Simulation summary

Q: What does DFT (r2SCAN) give for VMo3H4 (space group P63/mmc)?
A: The formation energy is -0.02 eV/atom.